First-principles data

Q: What does PBEsol ΔSCF on r2SCAN+rVV10 geometries give for a C atom (bonded to 2 H, O and C; one of 3 alike) of intact adsorbed (3-aminopropyl)triethoxysilane on amorphous Al2O3 with 7.2 OH groups/nm² (at a coverage of 0.45/nm²) (remark: not checked against measurements; one small patch, and a learned potential made the glass; the surface is metastable, as it has a lower form)?
A: The core-level C 1s binding-energy shift (relative to C bonded to 2 H, O and C in gaseous APTES) is -0.14 eV.

Task: estimate the r2SCAN+rVV10 result for the reaction O-H* + O-Zr(NMe2)3* → (O)2Zr(NMe2)2* + HNMe2 (later ligand exchange; following O-H* + Zr(NMe2)4 → O-Zr(NMe2)3* + HNMe2; the grafted Zr is bonded to two O and one OH of the surface) on amorphous Ta2O5 with 4.7 OH/nm² (surface supercell of 1.27 nm²) (remark: not checked against measurements; one patch of a glass that a learned potential made; the proton has already passed before the step; the starting fragment isn't quite the equation's).
Answer: reaction energy (to the separated products) 1.16 eV, reaction energy (to the adsorbed products, before desorption) 0.47 eV and desorption energy of the gaseous product 0.69 eV

Q: What does optB88-vdW//rev-vdW-DF2 give for the elementary step NH3* + O* → NH2* + OH* on Pt(111) (remark: not checked against measurements)?
A: The reaction energy (each species adsorbed separately) is 0.61 eV.

Q: What does transition-state theory on PBEsol with r2SCAN+rVV10's prefactor give for Co/Mo(110) (single adatom, 3% biaxial compression) (remark: not checked against measurements; functionals disagree on its spin)?
A: The rate per path of hopping in the easiest direction (25 °C) is 950 s⁻¹, the rate per path of hopping in the easiest direction (100 °C) is 75000 s⁻¹, the rate per path of hopping in the easiest direction (250 °C) is 1.1e+07 s⁻¹ and the rate per path of hopping in the easiest direction (400 °C) is 1.7e+08 s⁻¹.

Task: estimate the harmonic transition-state theory on optB88-vdW//rev-vdW-DF2 result for surface reaction SiH3CH3* → CH3* + SiH3* over Si-terminated tetragonal MoSi2(112) pre-covered by 16.9 Si atoms per square nanometre (A = 1.24 nm²) (remark: the same calculation in rev-vdW-DF2 missed its lab check on clean surfaces' barriers; the layer has a lower arrangement that the search missed; the surface itself rearranges; counts from the reactant's rearranged layer; the top may be too high, as its layer is in a higher form than the reactant's).
Answer: log10 of the reaction probability per collision from the gas (300 °C) -13.5

Q: What does PBE0-D3(BJ)//ωB97X-D3(BJ) give for the gas-phase protolysis Rh(C2H4)2Cp + CH3C(O)OH → Rh(CH3C(O)O)(C2H4)2 + CpH (remark: the same calculation in ωB97M-V missed its lab check on activation energies; part of the path wasn't followed, so the barrier may be higher)?
A: The activation enthalpy at 298 K (from separated reactants, singlet path) is 99.6 kJ/mol.

Q: What does r2SCAN ΔSCF on r2SCAN+rVV10 geometries give for an N atom (in C6H17HfN3; bonded to 2 C and Hf, and to Hf of the surface; N-C 1.48 Å, N-Hf 2.18 Å, N-surface Hf 2.39 Å) of the adsorbed product of the step O-Hf(NMe2)3* + O → O-Hf(NMe2)2(NMeCH2)* + OH (earlier: Hf(NMe2)4 binds at O-H and loses NMe2 as HNMe2) on hydroxylated m-HfO2(-111) slab with 2.3 singly coordinated and 2.3 bridge-bonded OH groups per nm² of surface (at a coverage of 0.76/nm²) (remark: not checked against measurements; the product may have lower forms)?
A: The core-level N 1s binding-energy shift (relative to N bonded to 2 C and Hf in gaseous Hf(NMe2)4) is 0.26 eV, the initial-state part of the N 1s shift (relative to N bonded to 2 C and Hf in gaseous Hf(NMe2)4) is 1.33 eV and the final-state (screening) part of the N 1s shift (relative to N bonded to 2 C and Hf in gaseous Hf(NMe2)4) is -1.07 eV.

Task: estimate the optB88-vdW//rev-vdW-DF2 result for the reaction Hf(NH3)F4* → Hf(NH2)(HF)F3* on Hf/N-terminated HfN(100) (remark: the same calculation in rev-vdW-DF2 missed its lab check).
Answer: activation barrier from the adsorbed reactant 1.56 eV

Task: estimate the r²SCAN result for an In atom (with a share of the trapped electrons; neighbours O at 2.12, 2.14, 2.31 and 2.56 Å; nearest metal In at 2.83 Å; 1.66 Å from the defect) at an O vacancy holding one H (charge -1; as H on metal; the missing O was bonded to 2 In and 2 Zn; nearest metals In at 1.7 Å, In at 2.0 Å, Zn at 2.3 Å, Zn at 2.9 Å and Ga at 3.6 Å) in a-In–Ga–Zn–O with cation ratio In:Ga:Zn = 5:1:3 (remark: not checked against measurements; a learned potential made the glass; it may ionize in a larger cell; metals trap two of the electrons, and in HSE06 such forms are almost never as stable as charge +1; without the cell's charged background, about 0.2 eV higher per unit of positive charge; with the core hole its sign may differ).
Answer: initial-state In 1s binding-energy shift (relative to its element's mean in the defect-free film) 0.48 eV and initial-state In 1s binding-energy shift (relative to the same atom without the defect) 0.09 eV

Task: estimate the r²SCAN result for an O atom (bonded to 3 In; 3.50 Å from the defect) at an O vacancy holding one H (charge +1; as H on metal; the missing O was bonded to 3 In; nearest metals In at 2.1 Å, In at 2.3 Å, In at 2.4 Å, Zn at 3.1 Å and In at 3.8 Å) in amorphous In-Zn mixed oxide with a molar In-to-Zn ratio of 5:1 (remark: such values missed their lab check; a learned potential made the glass).
Answer: quadrupole coupling C_Q of ¹⁷O 2.99 MHz and field-gradient asymmetry η 0.83

Task: estimate the LAK ΔSCF on r2SCAN geometries result for an O atom (neighbours Zn at 1.98 Å (which has 4 O), In at 2.05 Å (4 O), In at 2.22 Å (6 O); 2.28 Å from the defect) at an O vacancy (charge +2; the missing O was bonded to 3 In and 1 Zn; nearest metals Zn at 2.1 Å, In at 2.2 Å, In at 2.4 Å, In at 2.6 Å and In at 3.5 Å) in a-In–Ga–Zn–O with cation ratio In:Ga:Zn = 2:1:3 (remark: not checked against measurements; a learned potential made the glass; includes a lasting rearrangement of the glass; without the cell's charged background, about 0.2 eV higher per unit of positive charge).
Answer: core-level O 1s binding-energy shift (relative to its element's mean in the defect-free film) 0.43 eV

Task: estimate the ωB97M-V/C-PCM//B3LYP-D4 result for HF2⁻-induced Si–Si cleavage of SiH2(SiH3)-SiH3 in water (cluster model for Si) (microsolvated with 1 extra H2O, 1 mol·L⁻¹ etchant, associative (via adduct)) (remark: this method missed its lab check; the change with temperature is unreliable; with so few waters the barrier may be far off).
Answer: log10 of the Eyring rate per bond in s⁻¹ (80 °C, 1 mol/L of etchant) -4.0

Q: What does rev-vdW-DF2 give for the surface step CNH2* → NH2* + C* over Al/Cu-terminated θ-CuAl2(101) (remark: this method missed its lab check)?
A: The activation barrier from the adsorbed reactant is 0.78 eV.

Q: What does r²SCAN give for Cl diffusion along the Σ3 (112)[1-10] symmetric tilt grain boundary in bcc W (remark: this method missed its lab check; may depend on the cell's width; metastable, as the host can rebuild around the defect)?
A: The activation energy in the easiest direction minus the bulk's is -0.64 eV and the activation energy in the easiest direction minus the bulk's, plus the segregation energy is -1.51 eV.

Task: estimate the ωB97M-V/SMD//B3LYP-D4 with no outer waters result for the Hf(C6H4O2)2(OH)2²⁻ ion in water solution (distorted octahedral, singlet, ligand bound by 4 phenolic O; ligand, in any protonation state: catecholate).
Answer: lowest Wiberg bond order from Hf to the ligand's phenolic O 0.52, highest Wiberg bond order from Hf to the ligand's phenolic O 0.55 and Wiberg bond order from Hf to hydroxide 0.74

Q: What does r2SCAN ΔSCF on r2SCAN+rVV10 geometries give for a C atom (in C2H6Al; bonded to 3 H and Al; one of 2 alike) of the adsorbed product of the step N-H* + AlMe3 → N-AlMe2* + CH4 on TiN(111) with NH adsorbed at 100% of the lattice positions that the next N atoms would occupy (at a coverage of 1.08/nm²) (remark: not checked against measurements; an idealized termination; the product may have lower forms)?
A: The initial-state part of the C 1s shift (relative to C bonded to 3 H and Al in gaseous AlMe3, after adding the adsorbate-free surface's work function) is -1.43 eV.